{"formula": "Cs4PtAs2", "sg": "R-3m", "xc": "r2SCAN+rVV10", "electron effective mass m* [m_0]": 1.80}
{"formula": "Sr12Ti8O27", "sg": "P-1", "xc": "r2SCAN+U", "electron effective mass m* [m_0]": 2.00}
{"formula": "K2BaBe2F8", "sg": "R-3m", "xc": "r²SCAN", "electron effective mass m* [m_0]": 0.57}
{"formula": "Ca5MnS6", "sg": "C2/m", "xc": "r²SCAN", "electron effective mass m* [m_0]": 0.56}
{"formula": "Rb2Pt3S4", "sg": "Fmmm", "xc": "r2SCAN+rVV10", "electron effective mass m* [m_0]": 0.92}
{"formula": "LiNbO3-type FeScO3", "xc": "r2SCAN+U", "electron effective mass m* [m_0]": 10.00}
{"formula": "Sr2Ag3RuO6", "sg": "C2/m", "xc": "r²SCAN", "electron effective mass m* [m_0]": 2.50}
{"formula": "C25H28N2O12S2", "sg": "P1", "xc": "r2SCAN+rVV10", "electron effective mass m* [m_0]": 17.00}
{"formula": "C9H14Br4", "sg": "P-1", "xc": "r2SCAN+rVV10", "electron effective mass m* [m_0]": 4.20}
{"formula": "Ra2LaNbO6", "sg": "C2/m", "xc": "r²SCAN", "electron effective mass m* [m_0]": 0.78}
{"formula": "SrHf4(AsO4)6", "sg": "R-3", "xc": "r²SCAN", "electron effective mass m* [m_0]": 0.60}
{"formula": "Ag3Co(NH3)2(CN)6", "sg": "C2/c", "xc": "r2SCAN+rVV10", "electron effective mass m* [m_0]": 2.60}
{"formula": "C16H15IN2", "sg": "P-1", "xc": "r2SCAN+rVV10", "electron effective mass m* [m_0]": 4.20}
{"formula": "WMoTe3Se", "sg": "P-6m2", "xc": "r2SCAN+rVV10", "electron effective mass m* [m_0]": 0.46}
{"formula": "ZrV2O6", "sg": "Cm", "xc": "r2SCAN+U", "electron effective mass m* [m_0]": 4.10}
{"formula": "MgTiRhIn", "sg": "F-43m", "xc": "r²SCAN", "electron effective mass m* [m_0]": 1.30}